Within r²SCAN+rVV10, AlGa2Mg (Pnma, #62) is found to have an E_f of -0.06 eV atom⁻¹. Within HSEsol, Ga16ZnMg7Te16Se16 (C2, #5) is found to have an E_f of -0.72 eV atom⁻¹.